Calculated properties

With r²SCAN ΔSCF on r²SCAN+rVV10 geometries, we obtain for a Xe atom (in FXe; bonded to F, and to O of the surface) of reacted XeF2 (split into FXe (on O) and F (on Si)) on amorphous SiO2 with 4.1 OH per nm² (coverage 0.69 per nm²) (remark: not checked against measurements; one small patch, and a learned potential made the glass; the surface is metastable, as it has a lower form; other products may be lower; less sure, as electrons probably drifted into a level that the hole pulls down) a xenon 3d5/2 core-electron binding energy shift (ΔCEBE) from Xe bonded to 2 F in gaseous XeF2 of -1.36 eV and a final-state relaxation contribution to the Xe 3d5/2 chemical shift from xenon bonded to 2 fluorine atoms in the free XeF2 molecule of -1.28 eV.

With HSE06 ΔSCF on r²SCAN+rVV10 geometries, we obtain for a Xe atom (bonded to Hf of the surface) of reacted XeF2 (split into Xe (on Hf) and 2 × F (on Hf)) on hydroxylated monoclinic HfO2(-111) surface (2.3 terminal OH/nm², 2.3 bridging OH/nm²) (surface concentration Γ = 0.76 nm⁻²) (remark: not checked against measurements; other products may be lower) a xenon 3d5/2 core-electron binding energy shift (ΔCEBE) from Xe bonded to 2 F in gaseous XeF2 of -4.17 eV.

With r²SCAN ΔSCF on r²SCAN+rVV10 geometries, we obtain for a Xe atom (bonded to Ti of the surface) of reacted XeF2 (split into Xe (on Ti) and 2 × F (on Ti)) on bare TiN (100) substrate (surface concentration Γ = 0.86 nm⁻²) (remark: not checked against measurements; other products may be lower; the hole is probably overscreened in this small cell) a Xe 3d5/2 BE shift from Xe with 2 bonded F neighbors in XeF2 vapor (WF of the adsorbate-free surface added) of -5.50 eV and a final-state (FS) term of the Xe 3d5/2 CLS (ref. Xe bound to 2 F in XeF2 gas, adsorbate-free surface WF added) of -1.72 eV.